Simulation summary

Ti2Cu3Al (Cmmm), (1 0 0) surface plane, 6.2 Å slab; DFT-r2SCAN (remark: doubtful: it includes the strain energy of another functional's geometry); surface energy per unit area 1.74 J/m^2
V2HfMoO8 (Cmm2), (0 1 0) surface plane, 10.0 Å slab; DFT-PBEsol; average nearest-neighbor distance 1.887 angstrom; film thickness measured between the outermost atomic centers 9.378 angstrom; minimum interatomic distance 1.768 angstrom
NiPtSi2 (Pmn21); DFT-PBEsol; bulk modulus B 188 GPa
Ca3IrAl3Si2, film, in (10-10) orientation,, around 12 Å in thickness, indices relative to the ordered structure's axes, outermost Ca exchanged for Ba; DFT (LDA); electron work function 2.43 eV
W2MoAl3N6 (P3m1); DFT-PBEsol; DOS within ~0.4 eV of E_F 0.398 states/eV per atom; maximum site-projected spin moment 0.000 μB; spin polarisation of the electronic states near the Fermi level -0.61 %
Ra4Mg4SbP3H4 (P3m1); SCAN0 (remark: doubtful: it includes the strain energy of another functional's geometry); enthalpy of mixing ΔH_mix from the P3m1 end members RaMgPH and RaMgSbH 8.206 meV per atom
IrPtSi (F-43m); DFT-PBEsol; lowest zone-center optical phonon frequency (negative if imaginary) 187.4 1/cm
RhPtGe2 (Pmn21), (010) surface, 16.6 Å film; DFT-HSE06; calculated band gap E_g 0.00 eV
Cr4AuGaC2 (P-6m2); MACE-MPA-0 (machine-learned potential); stiffness matrix element C44 58.62 GPa; Voigt-Reuss-Hill Poisson ratio ν_VRH 0.322; polycrystalline longitudinal elastic wave velocity v_l 5.529 km/s; shear sound speed (polycrystalline) 2.835 km/s; Debye temperature (elastic) 417.9 K
Hf3GaC2 (P63/mmc); HSEsol; DOS within ~0.4 eV of E_F 0.189 states/eV per atom
Mn3PtNi4 (C2/m); DFT-r2SCAN; volume 12.5 Å^3/atom
MnPtCu2 (P4/mmm), Zn substituting for Pt (ZnPt), 1 out of 8; DFT-r2SCAN; substitution energy 1.47 eV